formula, space group, method, minimum first-shell coordination distance d_min of Fe [angstrom], longest Fe–neighbour distance in the first coordination sphere [angstrom]
C10H10Fe, P21/c, r²SCAN+D3(BJ), 2.031, 2.036